Task: estimate the r²SCAN-D4/SMD//B3LYP-D4 result for the aqueous oxidation of the Si-Si bond of SiF-Si at a corner of a ten-atom cage cut from silicon and capped with H, as on a (111) face (a cluster model of silicon) by peracetic acid (3 additional explicit water molecules, 1 M etchant, stepwise oxidation) (remark: this method missed its lab check; in ωB97M-V/SMD it lies below a neighboring minimum, so is no barrier from that side).
Answer: ΔG‡(TS1) vs. separated reactants (Si–O formation + H transfer, 25 °C) 62.1 kJ/mol

Task: estimate the LC-ωPBE-D3(BJ)/SMD//B3LYP-D4 result for the aqueous oxidation of the Ge-Ge bond of GeH(GeH3)F-GeH3 (a cluster model of germanium) by HO2⁻ (3 further explicit waters, etchant at 1 mol/L, multistep oxidation) (remark: this method missed its lab check; no saddle was found, so a constrained structure stands in for it; in ωB97M-V/SMD it lies below a neighboring minimum, so is no barrier from that side).
Answer: G(TS1) − G(separated reactants) for Ge–O formation at 25 °C 16.4 kJ/mol

Q: What does ωB97M-V/C-PCM//B3LYP-D4 give for the attack of H3PO4 on Sn(CH3)(OH)2-OSn(OH)2CH3 (a cluster representing a tin-oxo resist) that breaks the Sn–O bond in water (3 extra explicit H2O, [etchant] = 1 M, incoming ligand coordinates to the metal first) (remark: this method missed its lab check; no saddle was found, so a constrained structure stands in for it; includes the metal's uptake of water; the metal may hold too few waters; forms with a further bridge, which can be much lower, were left out)?
A: The G(TS1) − G(separated reactants) for Sn–O formation at 25 °C is -16.5 kJ/mol and the Gibbs energy ΔG of the Sn–O bond-breaking transition state TS3 at 25 °C referenced to infinitely separated reactants is -33.5 kJ/mol.

Task: estimate the PBE0-D3(BJ)/SMD//B3LYP-D4 result for the aqueous cleavage of the Si-N bond of SiF3-N(SiH3)2 (a cluster model of silicon nitride) by H2SO4 (3 further explicit waters, etchant at 1 mol/L, its parts already together, associative path) (remark: this method missed its lab check; no saddle was found, so a constrained structure stands in for it).
Answer: G(TS1) − G(separated reactants) for Si–O formation at 25 °C 53.7 kJ/mol

Task: estimate the r²SCAN-D4/SMD//B3LYP-D4 result for the aqueous cleavage of the Ge-O bond of Ge(OH)F2-OGe(OH)3 (a cluster model of GeO2) by F⁻ (3 further explicit waters, etchant at 1 mol/L, associative path) (remark: this method missed its lab check; in ωB97M-V/SMD it lies below a neighboring minimum, so is no barrier from that side).
Answer: G(TS1) − G(separated reactants) for Ge–F formation at 25 °C -8.5 kJ/mol

Q: What does PBE0-D3(BJ)/SMD//B3LYP-D4 give for the aqueous cleavage of the Si-Si bond of Si(OH)-Si at a corner of a ten-atom cage cut from silicon and capped with H, as on a (111) face (a cluster model of silicon) by water (associative pathway in pure water, 3 extra explicit H2O) (remark: this method missed its lab check; the vibrations don't confirm a saddle)?
A: The ΔG‡(TS1) vs. separated reactants (Si–O formation + H transfer, 25 °C) is 92.3 kJ/mol.

Q: What does ωB97M-V/C-PCM//B3LYP-D4 give for the oxidation of the Si–H bond in the silicon cluster model Si(SiH3)2F–H by HO2⁻ in aqueous solution (3 additional explicit water molecules, 1 M etchant, stepwise oxidation) (remark: this method missed its lab check; no saddle was found, so a constrained structure stands in for it)?
A: The G(TS1) − G(separated reactants) for Si–O formation at 25 °C is 21.2 kJ/mol.

Q: What does PBE0-D3(BJ)/SMD//B3LYP-D4 give for the aqueous cleavage of the Si-O bond of Si(OH)3-OSi(OH)F2 (a cluster model of SiO2) by water (3 further explicit waters, in pure water, associative path) (remark: this method missed its lab check; in ωB97M-V/SMD it lies below a neighboring minimum, so is no barrier from that side)?
A: The G_rel of the 1st TS (Si–O formation with 2-fold H transfer, 25 °C, separated reactants as reference) is 58.3 kJ/mol and the G(TS2) − G(separated reactants) for Si–O bond breaking with H transfer at 25 °C is 64.7 kJ/mol.

Q: What does PBE0-D3(BJ)/SMD//B3LYP-D4 give for the wet-chemical oxidation of the germanium–silicon bond in Ge(SiH3)2(OH)–SiH3 (SiGe cluster model) by aqueous peracetic acid (3 additional explicit water molecules, 1 M etchant, stepwise oxidation) (remark: this method missed its lab check; the vibrations don't confirm a saddle)?
A: The G(TS1) − G(separated reactants) for Si–O formation at 25 °C is 69.4 kJ/mol.

Q: What does ωB97M-V/C-PCM//B3LYP-D4 give for the aqueous Si(OSiH3)2(OH)-OSiH3 + H2O2 reaction (Si–O cleaved, etchant O–O bond preserved, SiO2 cluster model) (3 extra explicit H2O, [etchant] = 1 M, associative pathway) (remark: this method missed its lab check; in ωB97M-V/SMD it lies below a neighboring minimum, so is no barrier from that side)?
A: The ΔG‡(TS1) vs. separated reactants (Si–O formation + H transfer, 25 °C) is 80.2 kJ/mol.

Task: estimate the LC-ωPBE-D3(BJ)/SMD//B3LYP-D4 result for the aqueous cleavage of the Ge-Ge bond of GeH2(GeH3)-GeH3 (a cluster model of germanium) by HO2⁻ (keeping its O-O bond) (3 further explicit waters, etchant at 1 mol/L, direct path with no adduct) (remark: this method missed its lab check; no saddle was found, so a constrained structure stands in for it; a structure keeps a stray imaginary mode).
Answer: free energy of TS1 (forming Ge-O, breaking Ge-Ge) relative to isolated reactants at 25 °C 114.1 kJ/mol

Task: estimate the ωB97M-V/SMD//B3LYP-D4 result for aqueous hydrolysis of the silicon–nitrogen bond by H2O in silicon nitride modeled as the SiF3-NH2 cluster (associative pathway in pure water, 3 extra explicit H2O) (remark: this method missed its lab check; no saddle was found, so a constrained structure stands in for it).
Answer: G(TS1) − G(separated reactants) for Si–O formation at 25 °C 21.4 kJ/mol

Task: estimate the r²SCAN-D4/SMD//B3LYP-D4 result for the aqueous cleavage of the Si-O bond of Si(CH2Cl)(OH)2-OSiH3 (a cluster model of a low-k film or a silane's monolayer) by water (associative pathway in pure water, 3 extra explicit H2O) (remark: this method missed its lab check; in ωB97M-V/SMD it lies below a neighboring minimum, so is no barrier from that side).
Answer: G_rel of the 1st TS (Si–O formation with 2-fold H transfer, 25 °C, separated reactants as reference) 70.3 kJ/mol, ΔG of TS2 vs. separated reactants (H transfer, 25 °C) 68.0 kJ/mol and Gibbs energy ΔG of the Si–O bond-breaking transition state TS3 at 25 °C referenced to infinitely separated reactants 74.3 kJ/mol

Q: What does LC-ωPBE-D3(BJ)/SMD//B3LYP-D4 give for Si–O bond cleavage in Si(OH)2F-OSi(OH)3 (a cluster model of SiO2) by HCl in aqueous solution (3 more waters included explicitly, 1 mol dm⁻³ etchant with its components already associated, proceeds associatively) (remark: this method missed its lab check; in ωB97M-V/SMD it lies below a neighboring minimum, so is no barrier from that side)?
A: The ΔG‡(TS1) vs. separated reactants (Si–Cl formation + H transfer, 25 °C) is 72.6 kJ/mol.

Q: What does LC-ωPBE-D3(BJ)/SMD//B3LYP-D4 give for the H3O⁺-assisted cleavage of the Si–N bond of Si(NHSiH3)3-NH2 (a Si3N4 model cluster) by H3PO4 in water (3 more waters included explicitly, 1 mol dm⁻³ etchant with its components already associated, proceeds associatively) (remark: this method missed its lab check; in ωB97M-V/SMD it lies below a neighboring minimum, so is no barrier from that side)?
A: The G(TS1) − G(separated reactants) for Si–O formation at 25 °C is -18.9 kJ/mol.

Task: estimate the r²SCAN-D4/SMD//B3LYP-D4 result for aqueous-phase Si–H hydrolysis by H2O in the Si(SiH3)2F-H cluster model of Si (associative pathway in pure water, 3 extra explicit H2O) (remark: this method missed its lab check; in ωB97M-V/SMD it lies below a neighboring minimum, so is no barrier from that side).
Answer: G_rel of the 1st TS (Si–O formation with 2-fold H transfer, 25 °C, separated reactants as reference) 53.3 kJ/mol